| compound | symmetry | theory | one-dimensional rms displacement of K atoms at 298 K [Å] | one-dimensional rms displacement of Ni atoms at 298 K [Å] | one-dimensional rms displacement of F atoms at 298 K [Å] |
|---|---|---|---|---|---|
| F$_6$K$_2$Ni | Fm$\bar{3}$m | r2SCAN+U | 0.138 | 0.111 | 0.147 |